Simulation summary

HSE06 predicts that Li2HfN2 in No. 164 has a computed band gap of 3.0 eV.
r2SCAN predicts that Rb3Bi2Br9 in No. 1 has an electronic permittivity by r2SCAN of 3.29.
HSE06 predicts that CoAlO(AsO4) in No. 15 has a net moment of 0.0 μB per atom.
PBE gives Ba4Fe3ZrO12 in No. 204 a volume of 13 Å³ per atom.
r2SCAN+U gives Ag2V2F15 in P-1 a net moment of 0.0 μB per atom.
r2SCAN predicts that Mn2FeTaO6 in No. 146 has a volume of 11 Å³ per atom.
HSE06 gives anhydrite (CaSO4) in Cmcm a computed band gap of 8.0 eV.
HSE06 gives KPt3Si in No. 63 a computed band gap of 0.0 eV.